First-principles data

Si vacancy (V_Si) near the interface of SiO₂ with the polar basal faces of 4H-SiC, 0.7 Å into the 4H-SiC from interface 1, the Si face, (0001), of 4H-SiC against SiO2
functional: HISS
remark: one site in one model; the defect moves or rebonds away from this site; includes a wider rearrangement of the stack; the same calculation in HSE06 missed its lab check
E(+2/+1) − EV in terms of the 4H-SiC valence band edge: 1.38 eV
E(+1/0) − EV in terms of the 4H-SiC valence band edge: 2.69 eV
E(+1/-2) − EV in terms of the 4H-SiC valence band edge: 2.60 eV
E(0/-2) − EV in terms of the 4H-SiC valence band edge: 2.56 eV